{"compound": "La4Pd3Cu", "space_group": "Pmm2", "system": "interstitial H", "method": "DFT-r2SCAN", "H-induced change in net cell magnetic moment (one atom added) [Bohr magnetons]": 0.00}
{"compound": "YRu2As2", "space_group": "I4/mmm", "method": "DFT-r2SCAN", "V/N [A^3/atom]": 17.5}
{"compound": "KIn2", "space_group": "Imma", "method": "r2SCAN+rVV10", "E_f [eV per atom]": -0.26}
{"compound": "Zr3Ru2OsB3(011) surface", "space_group": "Pmma", "method": "DFT-r2SCAN", "γ_surf [J/m^2]": 2.93}
{"compound": "Sr2PI", "space_group": "R-3m", "method": "DFT-HSE06", "theoretical direct band gap [eV]": 2.44}
{"compound": "CuAg5Zn4Al2", "space_group": "Pmm2", "method": "DFT-PBEsol", "E_f [eV per atom]": -0.07}
{"compound": "MgAl2O4 spinel", "method": "DFT-r2SCAN", "volumetric mass density [g/cm3]": 3.59, "energy relative to the most stable decomposition products [meV/atom]": -41, "E_coh per atom [eV per atom]": 6.15, "experiment": "density = 3.58 g/cm³ (spinel, transparent ceramic), cohesive energy = 6.101 eV per atom"}
{"compound": "Mg5Rh6As6(111) surface", "space_group": "Im-3m", "method": "RPBE", "E_ads(H) from RPBE [eV]": -0.38, "CH3 adsorption energy (RPBE) [eV]": 0.38, "RPBE-calculated ΔE_ads(H) − ΔE_ads(CH3) [eV]": -0.76}